Relaxed structures from a DFT study of these cases:
- tricarbonyl(trimethylenemethane)ruthenium adsorbed on a full inhibitor layer of 1,3-diisopropylimidazol-2-ylidene (bound by IiPr → C9H15N2* + ½ H2; 1.7 per nm²) on bare TiN(100)
- the reaction Ru(tmm)(CO)3 → Ru(tmm)(CO)2* + CO* (Ru(tmm)(CO)3 = tricarbonyl(trimethylenemethane)ruthenium) at a full inhibitor layer of 1,3-diisopropylimidazol-2-ylidene (bound by IiPr → C9H15N2* + ½ H2; 1.7 per nm²) on bare TiN(100)
- the reaction [C9H15N2]* + Ru(tmm)(CO)3 → [C9H15N2]Ru(tmm)(CO)2* + CO (Ru(tmm)(CO)3 = tricarbonyl(trimethylenemethane)ruthenium) at a full inhibitor layer of 1,3-diisopropylimidazol-2-ylidene (bound by IiPr → C9H15N2* + ½ H2; 1.7 per nm²) on bare TiN(100)
- tricarbonyl(trimethylenemethane)ruthenium adsorbed on a full inhibitor layer of 1,3-diisopropylimidazol-2-ylidene (bound by IiPr → C9H15N2* + ½ H2; 1.7 per nm²), less one molecule per cell, on bare TiN(100)
- the reaction [C9H15N2]* + Ru(tmm)(CO)3 → [C9H15N2]Ru(tmm)(CO)2* + CO (Ru(tmm)(CO)3 = tricarbonyl(trimethylenemethane)ruthenium) at a full inhibitor layer of 1,3-diisopropylimidazol-2-ylidene (bound by IiPr → C9H15N2* + ½ H2; 1.7 per nm²), less one molecule per cell, on bare TiN(100)

They can include metastable forms and reference structures, such as a clean host or a free molecule. Learned potentials proposed many of the starting structures, and made any amorphous part.

A slab (C34H51N86O3RuTi80), relaxed in r2SCAN+rVV10 with the first 80 atoms held:
255
Lattice="13.3585 0 0 0 13.3585 0 0 0 27.5" pbc="T T F"
N 0 0 6
N 6.679 0 6
Ti 4.676 0.668 6
Ti 11.355 0.668 6
N 2.672 1.336 6
N 9.351 1.336 6
Ti 0.668 2.004 6
Ti 7.347 2.004 6
N 5.343 2.672 6
N 12.023 2.672 6
Ti 3.34 3.34 6
Ti 10.019 3.34 6
N 1.336 4.008 6
N 8.015 4.008 6
Ti 6.011 4.676 6
Ti 12.691 4.676 6
N 4.008 5.343 6
N 10.687 5.343 6
Ti 2.004 6.011 6
Ti 8.683 6.011 6
N 0 6.679 6
N 6.679 6.679 6
Ti 4.676 7.347 6
Ti 11.355 7.347 6
N 2.672 8.015 6
N 9.351 8.015 6
Ti 0.668 8.683 6
Ti 7.347 8.683 6
N 5.343 9.351 6
N 12.023 9.351 6
Ti 3.34 10.019 6
Ti 10.019 10.019 6
N 1.336 10.687 6
N 8.015 10.687 6
Ti 6.011 11.355 6
Ti 12.691 11.355 6
N 4.008 12.023 6
N 10.687 12.023 6
Ti 2.004 12.691 6
Ti 8.683 12.691 6
Ti 0 0 8.112
Ti 6.679 0 8.112
N 4.676 0.668 8.112
N 11.355 0.668 8.112
Ti 2.672 1.336 8.112
Ti 9.351 1.336 8.112
N 0.668 2.004 8.112
N 7.347 2.004 8.112
Ti 5.343 2.672 8.112
Ti 12.023 2.672 8.112
N 3.34 3.34 8.112
N 10.019 3.34 8.112
Ti 1.336 4.008 8.112
Ti 8.015 4.008 8.112
N 6.011 4.676 8.112
N 12.691 4.676 8.112
Ti 4.008 5.343 8.112
Ti 10.687 5.343 8.112
N 2.004 6.011 8.112
N 8.683 6.011 8.112
Ti 0 6.679 8.112
Ti 6.679 6.679 8.112
N 4.676 7.347 8.112
N 11.355 7.347 8.112
Ti 2.672 8.015 8.112
Ti 9.351 8.015 8.112
N 0.668 8.683 8.112
N 7.347 8.683 8.112
Ti 5.343 9.351 8.112
Ti 12.023 9.351 8.112
N 3.34 10.019 8.112
N 10.019 10.019 8.112
Ti 1.336 10.687 8.112
Ti 8.015 10.687 8.112
N 6.011 11.355 8.112
N 12.691 11.355 8.112
Ti 4.008 12.023 8.112
Ti 10.687 12.023 8.112
N 2.004 12.691 8.112
N 8.683 12.691 8.112
N 0.003 -0.001 10.244
Ti 4.675 0.656 10.232
Ti 11.356 0.673 10.243
N 2.666 1.337 10.238
N 9.35 1.335 10.247
Ti 0.639 2.022 10.235
Ti 7.339 2.014 10.237
N 5.347 2.665 10.243
Ti 3.359 3.329 10.231
Ti 10.056 3.341 10.234
N 1.333 4.011 10.242
N 8.022 4.005 10.231
Ti 6.006 4.671 10.228
Ti 12.654 4.663 10.236
N 4.007 5.35 10.237
N 10.686 5.346 10.239
Ti 2.002 6.01 10.222
Ti 8.708 5.995 10.217
N -0.001 6.677 10.237
N 6.685 6.68 10.231
Ti 4.679 7.375 10.231
Ti 11.361 7.352 10.235
N 2.666 8.022 10.235
N 9.348 8.019 10.238
Ti 0.646 8.701 10.227
Ti 7.324 8.7 10.239
N 12.025 9.349 10.245
N 5.345 9.353 10.245
Ti 3.375 10.026 10.235
Ti 10.057 10.026 10.229
N 1.333 10.692 10.236
N 8.014 10.686 10.245
Ti 5.975 11.344 10.241
Ti 12.648 11.35 10.237
N 4.006 12.023 10.242
N 10.685 12.027 10.248
Ti 2.029 12.685 10.224
Ti 8.711 12.67 10.233
N 6.687 13.352 10.246
N 12.023 2.668 10.259
Ti 6.674 0.005 12.23
Ti 13.344 0.011 12.225
Ti 2.678 1.337 12.221
Ti 9.364 1.323 12.234
Ti 1.344 4.014 12.229
Ti 8.01 4.004 12.229
Ti 4.007 5.345 12.225
Ti 6.677 6.683 12.212
Ti 13.352 6.677 12.221
Ti 2.664 8.012 12.226
Ti 9.361 8.01 12.219
Ti 1.332 10.703 12.219
Ti 8.011 10.683 12.241
Ti 5.356 2.685 12.284
N 10.01 3.322 12.319
N 8.67 6.022 12.329
N 0.674 8.684 12.346
N 3.313 10.013 12.338
N 10.011 9.998 12.317
N 1.995 12.701 12.343
N 4.677 0.67 12.361
N 11.357 0.666 12.384
N 0.68 2.008 12.386
N 7.36 1.997 12.385
Ti 12.038 2.711 12.436
N 3.338 3.344 12.387
N 6.016 4.689 12.38
N 12.701 4.701 12.356
Ti 10.664 5.327 12.393
N 2.003 6.014 12.398
N 4.67 7.338 12.373
N 11.354 7.343 12.365
N 7.36 8.678 12.389
Ti 5.34 9.35 12.401
Ti 12.04 9.356 12.4
N 6.023 11.369 12.368
N 12.705 11.378 12.351
Ti 4.008 11.996 12.417
Ti 10.682 11.988 12.426
N 8.677 12.69 12.374
H 8.145 5.063 14.54
H 2.125 8.907 14.482
H 8.891 3.433 14.593
C 10.312 5.087 14.628
H 0.044 7.482 14.607
H 6.701 7.498 14.552
O 5.627 2.723 14.72
C 12.032 3.195 14.73
C 5.149 9.549 14.656
C 12.182 9.732 14.652
H 9.197 9.924 14.723
H 8.357 11.501 14.72
C 10.526 11.656 14.697
C 3.919 11.804 14.686
H 0.214 1.081 14.832
H 1.875 2.918 14.756
H 9.584 7.095 14.761
H 1.872 11.014 14.792
H 1.995 12.766 14.837
H 9.73 0.267 14.912
H 4.283 0.558 14.887
H 4.494 6.385 14.864
C 8.96 4.464 14.964
H 11.312 6.986 15.036
H 5.736 12.94 15.034
H 2.435 7.276 15.133
C 9.229 10.95 15.101
H 11.463 0.216 15.174
C 10.366 6.485 15.229
C 2.475 11.848 15.174
N 11.325 4.226 15.291
C 1.93 8.228 15.315
N 4.526 10.582 15.286
N 11.631 10.826 15.257
C 4.67 12.981 15.286
C 10.536 13.028 15.353
H 5.793 5.344 15.471
C 6.238 7.453 15.546
C 0.443 7.975 15.5
H 2.562 1.531 15.618
C 5.265 6.286 15.631
N 13.019 9.213 15.609
C 0.41 1.652 15.745
C 1.786 2.298 15.651
N 5.534 8.727 15.68
C 5.976 2.556 15.806
N 12.733 2.684 15.791
H 8.772 4.411 16.049
H 2.372 8.681 16.207
H 9.109 10.902 16.198
H 10.156 6.535 16.311
H 2.388 11.806 16.272
H 7.894 6.428 16.441
H 4.599 13.026 16.384
H 10.337 13.011 16.44
H 7.68 13.349 16.387
H 1.971 2.923 16.529
H 0.597 6.081 16.502
H 8.036 8.191 16.501
C 12.115 10.971 16.541
H 9.076 2.011 16.562
C 11.563 4.313 16.647
H 4.786 6.257 16.613
C 7.342 7.354 16.586
C 0.213 7.08 16.711
C 4.529 10.398 16.655
C 12.997 9.968 16.76
H 0.861 13.189 16.803
H 12.513 6.996 16.949
C 5.156 9.23 16.906
C 0.307 0.752 16.971
C 12.461 3.358 16.963
H 12.627 0.5 17.179
H 11.796 11.758 17.197
H 11.079 5.037 17.275
H 4.093 11.105 17.339
C 7.318 0.179 17.39
Ru 6.422 2.226 17.646
C 8.678 2.161 17.557
H 6.936 7.331 17.598
H 0.74 7.465 17.588
H 0.242 9.74 17.621
H 5.359 8.729 17.835
H 6.733 12.744 17.84
H 0.735 1.236 17.851
H 12.925 3.111 17.9
H 9.157 2.932 18.148
C 8.058 1.065 18.229
C 4.668 1.677 18.155
C 6.267 4.008 18.309
O 3.635 1.329 18.51
O 6.193 5.056 18.769
C 7.426 1.394 19.47
H 6.844 0.634 19.976
H 7.88 2.147 20.103

A slab (C34H51N86O3RuTi80), relaxed in r2SCAN+rVV10 with the first 80 atoms held:
255
Lattice="13.3585 0 0 0 13.3585 0 0 0 27.5" pbc="T T F"
N 0 0 6
N 6.679 0 6
Ti 4.676 0.668 6
Ti 11.355 0.668 6
N 2.672 1.336 6
N 9.351 1.336 6
Ti 0.668 2.004 6
Ti 7.347 2.004 6
N 5.343 2.672 6
N 12.023 2.672 6
Ti 3.34 3.34 6
Ti 10.019 3.34 6
N 1.336 4.008 6
N 8.015 4.008 6
Ti 6.011 4.676 6
Ti 12.691 4.676 6
N 4.008 5.343 6
N 10.687 5.343 6
Ti 2.004 6.011 6
Ti 8.683 6.011 6
N 0 6.679 6
N 6.679 6.679 6
Ti 4.676 7.347 6
Ti 11.355 7.347 6
N 2.672 8.015 6
N 9.351 8.015 6
Ti 0.668 8.683 6
Ti 7.347 8.683 6
N 5.343 9.351 6
N 12.023 9.351 6
Ti 3.34 10.019 6
Ti 10.019 10.019 6
N 1.336 10.687 6
N 8.015 10.687 6
Ti 6.011 11.355 6
Ti 12.691 11.355 6
N 4.008 12.023 6
N 10.687 12.023 6
Ti 2.004 12.691 6
Ti 8.683 12.691 6
Ti 0 0 8.112
Ti 6.679 0 8.112
N 4.676 0.668 8.112
N 11.355 0.668 8.112
Ti 2.672 1.336 8.112
Ti 9.351 1.336 8.112
N 0.668 2.004 8.112
N 7.347 2.004 8.112
Ti 5.343 2.672 8.112
Ti 12.023 2.672 8.112
N 3.34 3.34 8.112
N 10.019 3.34 8.112
Ti 1.336 4.008 8.112
Ti 8.015 4.008 8.112
N 6.011 4.676 8.112
N 12.691 4.676 8.112
Ti 4.008 5.343 8.112
Ti 10.687 5.343 8.112
N 2.004 6.011 8.112
N 8.683 6.011 8.112
Ti 0 6.679 8.112
Ti 6.679 6.679 8.112
N 4.676 7.347 8.112
N 11.355 7.347 8.112
Ti 2.672 8.015 8.112
Ti 9.351 8.015 8.112
N 0.668 8.683 8.112
N 7.347 8.683 8.112
Ti 5.343 9.351 8.112
Ti 12.023 9.351 8.112
N 3.34 10.019 8.112
N 10.019 10.019 8.112
Ti 1.336 10.687 8.112
Ti 8.015 10.687 8.112
N 6.011 11.355 8.112
N 12.691 11.355 8.112
Ti 4.008 12.023 8.112
Ti 10.687 12.023 8.112
N 2.004 12.691 8.112
N 8.683 12.691 8.112
N 0.002 -0.001 10.244
Ti 4.674 0.655 10.231
Ti 11.355 0.673 10.243
N 2.666 1.337 10.238
N 9.35 1.334 10.247
Ti 0.64 2.021 10.233
Ti 7.34 2.013 10.236
N 5.347 2.666 10.243
Ti 3.357 3.329 10.229
Ti 10.056 3.342 10.233
N 1.333 4.011 10.242
N 8.022 4.004 10.231
Ti 6.006 4.673 10.227
Ti 12.655 4.663 10.235
N 4.007 5.349 10.237
N 10.686 5.346 10.238
Ti 2.003 6.011 10.222
Ti 8.708 5.995 10.216
N -0.001 6.677 10.237
N 6.685 6.681 10.231
Ti 4.678 7.375 10.23
Ti 11.361 7.352 10.234
N 2.665 8.022 10.235
N 9.348 8.018 10.238
Ti 0.647 8.701 10.226
Ti 7.325 8.699 10.239
N 12.025 9.348 10.244
N 5.346 9.352 10.244
Ti 3.375 10.026 10.235
Ti 10.056 10.026 10.228
N 1.334 10.693 10.236
N 8.014 10.685 10.245
Ti 5.975 11.344 10.24
Ti 12.648 11.35 10.235
N 4.006 12.023 10.242
N 10.685 12.027 10.248
Ti 2.029 12.686 10.224
Ti 8.711 12.669 10.233
N 6.687 13.352 10.245
N 12.023 2.668 10.258
Ti 6.674 0.005 12.23
Ti 13.344 0.01 12.225
Ti 2.677 1.336 12.221
Ti 9.364 1.323 12.234
Ti 1.344 4.015 12.229
Ti 8.01 4.004 12.229
Ti 4.008 5.345 12.225
Ti 6.677 6.683 12.212
Ti 13.351 6.676 12.221
Ti 2.664 8.012 12.227
Ti 9.361 8.009 12.22
Ti 1.333 10.704 12.218
Ti 8.011 10.683 12.241
Ti 5.355 2.685 12.282
N 10.01 3.322 12.319
N 8.671 6.021 12.33
N 0.674 8.685 12.346
N 3.313 10.013 12.34
N 10.011 9.997 12.317
N 1.995 12.701 12.344
N 4.677 0.671 12.361
N 11.356 0.665 12.385
N 0.68 2.008 12.385
N 7.36 1.997 12.386
Ti 12.04 2.711 12.436
N 3.338 3.344 12.387
N 6.016 4.689 12.38
N 12.701 4.7 12.356
Ti 10.664 5.326 12.393
N 2.003 6.014 12.398
N 4.67 7.338 12.373
N 11.354 7.342 12.365
N 7.361 8.677 12.389
Ti 5.34 9.349 12.401
Ti 12.041 9.357 12.4
N 6.023 11.369 12.367
N 12.705 11.378 12.351
Ti 4.009 11.995 12.417
Ti 10.682 11.988 12.426
N 8.677 12.69 12.373
H 8.153 5.05 14.539
H 2.125 8.927 14.484
H 8.909 3.425 14.602
C 10.32 5.087 14.629
H 0.045 7.489 14.614
H 6.701 7.495 14.551
O 5.632 2.726 14.722
H 1.907 2.889 14.747
C 12.039 3.194 14.728
C 5.152 9.549 14.656
C 12.184 9.737 14.653
H 9.205 9.918 14.724
H 8.355 11.489 14.711
C 10.523 11.657 14.696
C 3.93 11.809 14.687
H 0.221 1.08 14.828
H 9.584 7.091 14.762
H 1.88 11.031 14.815
H 2.012 12.782 14.84
H 9.712 0.26 14.911
H 4.311 0.56 14.88
H 4.488 6.391 14.867
C 8.971 4.458 14.968
H 11.313 6.99 15.038
H 5.759 12.932 15.024
H 2.432 7.284 15.106
C 9.229 10.945 15.098
H 11.447 0.225 15.172
C 10.369 6.485 15.231
C 2.49 11.866 15.185
N 11.338 4.229 15.29
C 1.934 8.236 15.308
N 4.533 10.584 15.286
N 11.631 10.832 15.256
C 4.693 12.981 15.281
C 10.525 13.029 15.352
H 5.785 5.344 15.467
C 6.239 7.451 15.545
C 0.448 7.986 15.502
H 2.572 1.511 15.642
C 5.261 6.287 15.631
N 13.025 9.224 15.609
C 0.419 1.65 15.741
C 1.801 2.284 15.651
N 5.539 8.728 15.68
C 5.981 2.557 15.806
N 12.75 2.69 15.786
H 8.783 4.412 16.053
H 2.388 8.671 16.203
H 9.104 10.901 16.194
H 10.158 6.533 16.312
H 2.41 11.838 16.284
H 7.891 6.421 16.439
H 4.628 13.03 16.379
H 10.325 13.01 16.439
H 7.674 13.339 16.381
H 9.074 1.996 16.529
H 1.98 2.923 16.521
H 0.61 6.098 16.514
H 8.039 8.184 16.501
C 12.119 10.983 16.538
C 11.589 4.324 16.642
H 4.785 6.258 16.615
C 7.342 7.348 16.585
C 0.223 7.097 16.719
C 4.538 10.402 16.656
C 13.004 9.983 16.758
H 0.848 13.181 16.797
C 5.164 9.233 16.907
C 0.308 0.75 16.967
C 12.49 3.371 16.955
H 12.523 7.011 16.958
H 12.625 0.512 17.178
H 11.798 11.771 17.192
H 11.111 5.053 17.27
H 4.104 11.109 17.339
C 7.323 0.175 17.386
C 8.689 2.153 17.528
Ru 6.437 2.227 17.643
H 6.937 7.325 17.596
H 0.75 7.488 17.592
H 0.253 9.759 17.617
H 0.743 1.228 17.847
H 5.369 8.733 17.836
H 6.738 12.746 17.845
H 12.965 3.132 17.89
H 9.18 2.927 18.106
C 8.074 1.063 18.213
C 4.686 1.679 18.163
C 6.298 4.01 18.308
O 3.658 1.329 18.53
O 6.24 5.053 18.782
C 7.457 1.402 19.458
H 6.879 0.647 19.977
H 7.921 2.157 20.081

A slab (C34H51N86O3RuTi80), relaxed in r2SCAN+rVV10 with the first 80 atoms held:
255
Lattice="13.3585 0 0 0 13.3585 0 0 0 27.5" pbc="T T F"
N 0 0 6
N 6.679 0 6
Ti 4.676 0.668 6
Ti 11.355 0.668 6
N 2.672 1.336 6
N 9.351 1.336 6
Ti 0.668 2.004 6
Ti 7.347 2.004 6
N 5.343 2.672 6
N 12.023 2.672 6
Ti 3.34 3.34 6
Ti 10.019 3.34 6
N 1.336 4.008 6
N 8.015 4.008 6
Ti 6.011 4.676 6
Ti 12.691 4.676 6
N 4.008 5.343 6
N 10.687 5.343 6
Ti 2.004 6.011 6
Ti 8.683 6.011 6
N 0 6.679 6
N 6.679 6.679 6
Ti 4.676 7.347 6
Ti 11.355 7.347 6
N 2.672 8.015 6
N 9.351 8.015 6
Ti 0.668 8.683 6
Ti 7.347 8.683 6
N 5.343 9.351 6
N 12.023 9.351 6
Ti 3.34 10.019 6
Ti 10.019 10.019 6
N 1.336 10.687 6
N 8.015 10.687 6
Ti 6.011 11.355 6
Ti 12.691 11.355 6
N 4.008 12.023 6
N 10.687 12.023 6
Ti 2.004 12.691 6
Ti 8.683 12.691 6
Ti 0 0 8.112
Ti 6.679 0 8.112
N 4.676 0.668 8.112
N 11.355 0.668 8.112
Ti 2.672 1.336 8.112
Ti 9.351 1.336 8.112
N 0.668 2.004 8.112
N 7.347 2.004 8.112
Ti 5.343 2.672 8.112
Ti 12.023 2.672 8.112
N 3.34 3.34 8.112
N 10.019 3.34 8.112
Ti 1.336 4.008 8.112
Ti 8.015 4.008 8.112
N 6.011 4.676 8.112
N 12.691 4.676 8.112
Ti 4.008 5.343 8.112
Ti 10.687 5.343 8.112
N 2.004 6.011 8.112
N 8.683 6.011 8.112
Ti 0 6.679 8.112
Ti 6.679 6.679 8.112
N 4.676 7.347 8.112
N 11.355 7.347 8.112
Ti 2.672 8.015 8.112
Ti 9.351 8.015 8.112
N 0.668 8.683 8.112
N 7.347 8.683 8.112
Ti 5.343 9.351 8.112
Ti 12.023 9.351 8.112
N 3.34 10.019 8.112
N 10.019 10.019 8.112
Ti 1.336 10.687 8.112
Ti 8.015 10.687 8.112
N 6.011 11.355 8.112
N 12.691 11.355 8.112
Ti 4.008 12.023 8.112
Ti 10.687 12.023 8.112
N 2.004 12.691 8.112
N 8.683 12.691 8.112
N 0.005 -0.001 10.244
Ti 4.68 0.672 10.247
Ti 11.361 0.671 10.237
N 2.667 1.337 10.244
N 9.347 1.335 10.246
Ti 0.639 2.022 10.232
N 5.345 2.666 10.223
Ti 3.376 3.322 10.238
Ti 10.056 3.34 10.231
N 1.337 4.01 10.243
N 8.02 4.003 10.243
Ti 5.999 4.651 10.247
Ti 12.65 4.665 10.231
N 4.007 5.348 10.245
N 10.684 5.346 10.238
Ti 2.002 6.01 10.224
Ti 8.707 5.995 10.215
N -0.001 6.677 10.237
N 6.683 6.677 10.232
Ti 4.679 7.376 10.228
Ti 11.361 7.352 10.234
N 2.665 8.021 10.236
N 9.348 8.018 10.238
Ti 0.646 8.701 10.226
Ti 7.327 8.704 10.234
N 12.025 9.349 10.245
N 5.346 9.353 10.243
Ti 3.374 10.022 10.232
Ti 10.057 10.026 10.228
N 1.334 10.693 10.237
N 8.015 10.688 10.245
Ti 5.973 11.344 10.238
Ti 12.648 11.351 10.235
N 4.007 12.025 10.241
N 10.685 12.027 10.247
Ti 2.032 12.684 10.224
Ti 8.712 12.671 10.231
Ti 7.316 2.021 10.258
N 12.024 2.668 10.255
N 6.686 13.353 10.254
Ti 13.344 0.009 12.226
Ti 2.673 1.332 12.229
Ti 9.365 1.323 12.232
Ti 1.344 4.015 12.229
Ti 8.017 4.009 12.246
Ti 4.004 5.352 12.234
Ti 6.678 6.683 12.213
Ti 13.35 6.677 12.222
Ti 2.662 8.013 12.229
Ti 9.361 8.01 12.22
Ti 1.335 10.704 12.219
Ti 8.013 10.682 12.243
Ti 6.676 13.356 12.242
N 4.664 0.643 12.342
N 10.015 3.322 12.313
N 8.673 6.024 12.328
N 0.673 8.686 12.345
N 3.312 10.013 12.337
N 10.012 9.999 12.316
N 1.995 12.698 12.348
N 11.36 0.665 12.379
N 0.678 2.009 12.38
N 7.395 1.983 12.367
Ti 5.362 2.685 12.398
Ti 12.041 2.712 12.436
N 3.313 3.35 12.37
N 6.021 4.724 12.365
N 12.699 4.701 12.352
Ti 10.665 5.327 12.4
N 2.001 6.015 12.399
N 4.669 7.341 12.367
N 11.354 7.343 12.365
N 7.362 8.68 12.383
Ti 5.342 9.347 12.403
Ti 12.04 9.359 12.404
N 6.024 11.365 12.365
N 12.705 11.378 12.351
Ti 4.015 11.998 12.431
Ti 10.682 11.99 12.43
N 8.68 12.689 12.369
C 5.748 2.677 14.441
H 8.137 4.997 14.532
H 6.656 7.429 14.546
H 2.103 8.955 14.492
H 8.921 3.383 14.588
C 10.308 5.067 14.625
H 0.038 7.496 14.613
H 1.899 2.921 14.735
C 12.044 3.191 14.719
C 5.156 9.527 14.653
C 12.17 9.742 14.653
H 9.18 9.935 14.715
H 8.341 11.515 14.708
C 10.511 11.667 14.69
C 3.996 11.82 14.693
H 0.234 1.082 14.814
H 9.55 7.064 14.764
H 9.715 0.281 14.905
H 4.458 0.565 14.885
H 4.425 6.356 14.857
H 1.931 11.099 14.884
H 2.106 12.846 14.853
C 8.967 4.416 14.956
H 5.874 12.882 14.973
H 11.279 6.979 15.05
H 2.432 7.318 15.121
C 9.212 10.962 15.09
H 11.449 0.227 15.17
C 10.338 6.464 15.234
C 2.567 11.93 15.217
N 11.336 4.22 15.283
C 1.918 8.262 15.316
N 4.563 10.575 15.286
N 11.614 10.836 15.255
C 4.818 12.967 15.263
C 10.521 13.041 15.346
O 6.199 2.693 15.52
H 5.7 5.292 15.485
C 6.19 7.394 15.539
C 0.434 7.993 15.504
H 2.592 1.538 15.601
C 1.81 2.3 15.63
C 5.193 6.248 15.627
N 13.002 9.225 15.613
C 0.434 1.654 15.726
N 5.517 8.688 15.671
N 12.758 2.689 15.773
H 8.772 4.356 16.038
H 2.36 8.705 16.213
H 9.087 10.917 16.185
H 10.12 6.503 16.313
H 2.513 11.943 16.317
H 7.827 6.337 16.428
H 4.796 13.011 16.36
H 10.315 13.024 16.429
H 7.738 0.038 16.492
H 1.997 2.924 16.507
H 0.612 6.102 16.509
H 7.994 8.099 16.51
C 12.091 10.982 16.54
C 11.585 4.311 16.636
H 4.71 6.236 16.607
C 7.289 7.269 16.581
H 9.16 2.059 16.743
C 0.213 7.097 16.716
C 4.564 10.387 16.655
C 12.973 9.98 16.764
H 0.856 13.179 16.776
C 12.493 3.363 16.945
C 5.155 9.198 16.899
C 0.327 0.754 16.952
H 12.514 6.999 16.951
H 12.643 0.526 17.173
H 11.765 11.767 17.196
H 11.097 5.028 17.269
H 4.158 11.107 17.342
C 7.358 0.214 17.492
H 6.879 7.236 17.59
H 0.732 7.489 17.593
H 0.212 9.75 17.629
C 8.733 2.197 17.73
Ru 6.466 2.273 17.723
H 0.778 1.225 17.827
H 5.346 8.689 17.826
H 12.965 3.119 17.879
H 6.766 12.775 17.925
C 4.697 1.746 18.073
C 8.058 1.108 18.349
O 3.658 1.374 18.411
H 9.202 2.948 18.353
C 6.236 4.03 18.354
O 6.125 5.05 18.882
C 7.308 1.482 19.528
H 6.701 0.726 20.013
H 7.731 2.229 20.19
